Simulation summary

Within r2SCAN, TaW$_2$Mo$_2$(215) in P4/nmm, tetragonal is found to have a work function φ of 4.09 eV.

ZnBeSiO$_4$(01$\bar{1}$2) in R3, rhombohedral was studied in r2SCAN, where its surface energy equals 1.49 J/m^2.

Na$_2$Ta$_2$WS$_6$ in Cmc2$_1$, orthorhombic (element: Na, temperature: 600, vacancies: 2) was studied in PET-MAD corrected by r2SCAN, by classical dynamics, where its log₁₀ D*(Na) (value or upper bound, 600 K, 2% Na vacancies, MD with a DFT-corrected MLIP) equals -5.22 cm²/s and its log₁₀ σ_Na (ionic, 600 K, 2% of Na sites vacant, value or upper limit) equals -0.39 log₁₀ of S/cm.

ordered Cd$_{0.2}$Zn$_{0.8}$Te in P3m1, trigonal was studied in derived from a search for surface states (r2SCAN+rVV10) (remark: may differ on a face or cut of like energy), where its surface-to-bulk band gap ratio (semilocal DFT) equals 100 %.

The (310) surface of Al$_3$O$_4$(OH) in C2, monoclinic was studied in r2SCAN (remark: may be polar), where its surface energy equals 1.66 J/m^2.

The (101) surface of ZrCuH in P4/nmm was studied in r2SCAN, where its work function φ equals 4.20 eV.

CoGe$_3$ in Cmce, orthorhombic was studied in r2SCAN, where its D$_{calc}$ equals 7.41 g/cc, its energy above the lowest-energy combination of other phases equals 140 meV per atom, its cohesive energy equals 4.00 eV atom⁻¹ and its density of states at the Fermi energy equals 0.39 per eV per atom.

Within r2SCAN, Zr2NbN3 in I4/mmm is found to have a D$_{calc}$ of 7.55 g/cc, an energy above the lowest-energy combination of other phases of 84 meV per atom, a cohesive energy of 7.03 eV atom⁻¹ and a density of states at the Fermi energy of 0.37 per eV per atom.

MgNiMnO$_4$ in Imma, orthorhombic was studied in r2SCAN+U, where its formation energy from the elements equals -2.05 eV atom⁻¹.

Zr$_4$Cd$_2$GaN$_2$ in R3m, rhombohedral was studied in r2SCAN, where its shear modulus equals 71 GPa and its Young's modulus equals 180 GPa.

Within r2SCAN, Pb$_3$InRu$_4$O$_{14}$ in C2, monoclinic (NSP calculation) is found to have a formation energy from the elements of -1.25 eV atom⁻¹.

Within r2SCAN, SrAl$_2$C$_2$(01$\bar{1}$1) in P$\bar{3}$m1, trigonal is found to have a surface energy of 0.99 J/m^2.